{"formula": "a-SiO2 with 4.1 F/nm²", "case": "reaction Mo(PhEt)2 → Mo(PhEt)* + PhEt (Mo(PhEt)2 = bis(ethylbenzene)molybdenum), 1.45 nm² surface unit cell", "xc": "optB88-vdW//r2SCAN+rVV10", "remark": "r2SCAN+rVV10 missed its lab check on barriers; a lower path may exist; one patch of a glass that a learned potential made; the products lie above the transition state; the slab has a lower form", "ΔE‡ (from the adsorbed state) [eV]": 2.06}
{"formula": "bare (110) face of tungsten", "case": "reaction C7H18NSi* → CH2* + C6H16NSi* at a full inhibitor layer of (diethylamino)trimethylsilane (bound by SiMe3(NEt2) → SiC7H18N* + ½ H2; 2.0 per nm²), 1.48 nm² surface unit cell", "xc": "r2SCAN+rVV10", "remark": "this method missed its lab check on layers' densities and losses", "reaction barrier [eV]": 0.14}
{"formula": "Si(110) surface with each topmost Si atom capped by one hydrogen atom", "case": "reaction Si-H* + Hf(MeCp)2Me(OMe) → Si-Hf(MeCp)2Me* + MeOH (Hf(MeCp)2Me(OMe) = methoxo(methyl)bis(methylcyclopentadienyl)hafnium), 1.25 nm² surface unit cell", "xc": "optB88-vdW//r2SCAN+rVV10", "remark": "r2SCAN+rVV10 missed its lab check on barriers; a lower path may exist; the saddle may be that of another motion", "ΔE‡ (from the adsorbed state) [eV]": 2.27, "apparent barrier (transition state vs. separated reactants) [eV]": 1.46}
{"formula": "clean TiN(100) surface", "case": "reaction Ru(EtCp)(NC4H4) → C11H12NRu* + H* (by C-H scission, on the surface's metal atoms; Ru(EtCp)(NC4H4) = (ethylcyclopentadienyl)(pyrrolyl)ruthenium) at a full inhibitor layer of acetylacetone (enol) (bound by Hacac → C5H7O2* + ½ H2; 3.4 per nm²), 1.78 nm² surface unit cell", "xc": "optB88-vdW//r2SCAN+rVV10", "remark": "not checked against measurements; from a constrained structure, not a true saddle; its electronic state is in doubt", "ΔE‡ (from the adsorbed state) [eV]": 5.04}
{"formula": "amorphous HfO2 with 6.7 OH per nm²", "case": "reaction FC6H4NH2* → FC6H4NH2 at a full inhibitor layer of FC6H4NH2 (bound by FC6H4NH2 + OH* → C6H5NF* + H2O; 3.3 per nm²), 1.19 nm² cell", "xc": "HSE06-D3(BJ)//r2SCAN+rVV10", "remark": "r2SCAN+rVV10 missed its lab check on layers' densities and losses; one patch of a glass that a learned potential made; the saddle may be that of another motion", "reaction barrier [eV]": 0.41}
{"formula": "NH2/NH-terminated amorphous Si3N4 (4.3 NH2/nm², 4.3 NH/nm²)", "case": "reaction N-H* + HfCp(NMe2)3 → N-Hf(NMe2)3* + CpH (HfCp(NMe2)3 = (cyclopentadienyl)tris(dimethylamido)hafnium), 1.16 nm² surface unit cell", "xc": "ωB97M-V//r2SCAN+rVV10", "remark": "r2SCAN+rVV10 missed its lab check on barriers; a lower, reacted state exists; crowded by its periodic images; its edge-sharing tetrahedra may be unusually reactive; one patch of a glass that a learned potential made; the slab has a lower form", "ΔE‡ (from the adsorbed state) [eV]": 1.61}